DFT results

compound, system, method, remark, result
a-InGaZnO4 at a low density of 4.75 g/cm³, "O atom (neighbours Zn at 1.83 Å (which has 3 O), Ga at 1.85 Å (4 O), Ga at 2.15 Å (5 O)), quenched structure 8, no defects, broadening of 1 eV, energy axis shifted so the ZnO peak matches experiment", r2SCAN with a full core hole, such values missed their lab check; a learned potential made the glass, O K-edge onset energy (σ = 0.25 Mb) 531.05 eV; O K-edge XAS centroid (528–548 eV) 538.51 eV; O K-edge NEXAFS peak position (1st of 4) 533.5 eV; energy of the 2nd of 4 maxima in the oxygen K-edge X-ray absorption spectrum 537.5 eV; O K-edge absorption peak energy (3rd of 4 peaks) 539.5 eV; 4th peak energy in O K-XANES (of 4 peaks) 544.1 eV
amorphous In-Zn-O with In:Zn = 2:1, "O atom (neighbours In at 2.08 Å (which has 5 O), In at 2.12 Å (6 O), In at 2.18 Å (6 O)), quenched structure 8, no defects, broadening of 1 eV, energy axis shifted so the ZnO peak matches experiment", r2SCAN with half a core hole, such values missed their lab check; a learned potential made the glass, O K-edge onset energy (σ = 0.25 Mb) 531.05 eV; O K-edge XAS centroid (528–548 eV) 538.24 eV; O K-edge NEXAFS peak position (1st of 3) 533.6 eV; energy of the 2nd of 3 maxima in the oxygen K-edge X-ray absorption spectrum 538.0 eV; O K-edge absorption peak energy (3rd of 3 peaks) 539.8 eV